Simulation summary

* ZrO₂(1̄11) (monoclinic, clean surface), surface Zr atom (bonded to 6 O and H, and to C of the adsorbate; 1.5 Å below the adsorbate-free surface's top heavy atom) beside intact adsorbed Zr(NEtMe)4, surface coverage 0.75 nm⁻²: r2SCAN ΔSCF on r2SCAN+rVV10 geometries (remark: its lab check passed, but had no case like this; less sure for a transition metal in a compound) initial-state contribution to the Zr 3d5/2 core-level shift relative to the substrate peak -0.04 eV